First-principles data

a C dangling bond (backed by three Si, a C adatom over a second-layer C) near the interface of SiO2 on the polar faces of 4H-SiC (0.5 Å into the amorphous SiO2 from interface 1, the Si face, (0001), of 4H-SiC against SiO2, total charge 0, reaction: C• + H2 → C-H + H) was studied in HSE06 (remark: one path at one site in one model; the released atom ends up bonded, not free; this method missed its lab check), where its energy of the initial state relative to the neutral dangling bond alone and H2 in the gas equals 0.11 eV, its energy of the transition state relative to the neutral dangling bond alone and H2 in the gas equals 0.65 eV, its energy of the final state relative to the neutral dangling bond alone and H2 in the gas equals -2.07 eV and its reaction energy from separated reactants to separated products equals -0.12 eV.